Calculated properties

a 5-layer stack of MoSe2 in AbA CaC AbA BcB CaC stacking, sites lettered from the bottom, anions in capitals by r²SCAN+rVV10 (remark: not checked against measurements) → E_C − E_vac,top at 0.56 of the Γ→K path -4.232 eV, projected weight of the lowest-energy conduction band state on layer 1 from the bottom 14 %, projected weight of the lowest-energy conduction band state on layer 2 from the bottom 41 %, projected weight of the lowest-energy conduction band state on layer 3 from the bottom 31 %, projected weight of the lowest-energy conduction band state on layer 4 from the bottom 12 %, projected weight of the lowest-energy conduction band state on layer 5 from the bottom 2 %